[PET-MAD-S 1.6 (machine-learned potential)] tantalum niobium nitride (TaNb3N4) in Pmm2: lowest zone-center optical phonon frequency (negative if imaginary) = 140.4 1/cm